Simulation summary

r2SCAN gives the shandite SnInCo<sub>3</sub>S<sub>2</sub>(01-15) surface (CoSn-terminated, with S beneath and, on the other side, S-terminated, with Co<sub>2</sub>In beneath) an average surface energy of the two slab faces of 1.05 J/m2 and an isotropic part of the mean tensile surface stress of 0.7 N/m.

r2SCAN gives the shandite-type Tl<sub>2</sub>Pd<sub>3</sub>S<sub>2</sub>(10-11) surface (PdTl-terminated, with S beneath and, on the other side, S-terminated, with Pd<sub>2</sub>Tl beneath) an average surface energy of the two slab faces of 0.81 J/m2 and an isotropic part of the mean tensile surface stress of 0.7 N/m.

r2SCAN predicts that the Fe<sub>2</sub>TlS<sub>2</sub>(041) surface [Cmcm] (terminated by a half layer of Tl, with S beneath) has an average surface energy of the two slab faces of 0.52 J/m2 and an isotropic part of the mean tensile surface stress of 0.4 N/m.

r2SCAN predicts that the GaBa<sub>3</sub>O<sub>5</sub>(110) surface [I4/mcm] (terminated by a half layer of O, with Ba beneath and, on the other side, terminated by a half layer of O, with Ba<sub>2</sub>Ga<sub>2</sub>O<sub>4</sub> beneath) has an average surface energy of the two slab faces of 0.68 J/m2 and an isotropic part of the mean tensile surface stress of -0.1 N/m.

r2SCAN predicts that the GaLa<sub>3</sub>(100) surface [Pm-3m] (LaGa-terminated, with 2 La beneath and, on the other side, terminated by 2 La, with LaGa beneath) has an average surface energy of the two slab faces of 0.79 J/m2 and an isotropic part of the mean tensile surface stress of 1.4 N/m.

r2SCAN predicts that the AlSc<sub>5</sub>(001) surface [Cmmm] (Sc<sub>2</sub>Al-terminated, with 3 Sc beneath and, on the other side, terminated by 3 Sc, with Sc<sub>2</sub>Al beneath) has an average surface energy of the two slab faces of 1.23 J/m2 and an isotropic part of the mean tensile surface stress of 1.1 N/m.

r2SCAN gives the (101) surface of YPd2Ge2 [I4/mmm] (ending in Y over Pd and, on the other side, ending in Pd over Ge) an average surface energy of the two slab faces of 1.34 J/m2 and an isotropic part of the mean tensile surface stress of 0.9 N/m.

r2SCAN predicts that the Cu<sub>3</sub>CoP<sub>4</sub>O<sub>16</sub>(010) surface [Pm] (terminated by 2 O, with CuCoP<sub>2</sub>O<sub>4</sub> beneath and, on the other side, terminated by 2 O, with Cu<sub>2</sub>P<sub>2</sub>O<sub>4</sub> beneath) has an average surface energy of the two slab faces of 0.48 J/m2 and an isotropic part of the mean tensile surface stress of 1.6 N/m.

r2SCAN predicts that the (10-10) surface of Fe3GaGe2 [P6/mmm] (ending in FeGa over Ge and, on the other side, ending in Ge over 2 Fe) has an average surface energy of the two slab faces of 1.57 J/m2 and an isotropic part of the mean tensile surface stress of 0.1 N/m.

r2SCAN gives the strontium titanium trioxide(101) surface [Imma] (Sr<sub>2</sub>O<sub>2</sub>-terminated, with O beneath and, on the other side, O-terminated, with Ti<sub>2</sub>O<sub>2</sub> beneath) an average surface energy of the two slab faces of 1.25 J/m2, an energy of filled surface states above the top of the valence band of 1.04 eV, a bulk CBM minus lowest unoccupied surface-state energy of 0.19 eV and an isotropic part of the mean tensile surface stress of 1.7 N/m.

r2SCAN+rVV10 gives the PtSrSb(10-11) surface [P-6m2] (Pt-terminated, with Sr beneath and, on the other side, Sb-terminated, with Sr beneath) an average surface energy of the two slab faces of 0.91 J/m2 and an isotropic part of the mean tensile surface stress of 0.4 N/m.

r2SCAN gives the InPdDy(11-20) surface [P-62m] (In-terminated, with 2 Dy beneath and, on the other side, terminated by 2 In, with 3 Pd beneath) an average surface energy of the two slab faces of 1.31 J/m2 and an isotropic part of the mean tensile surface stress of 1.0 N/m.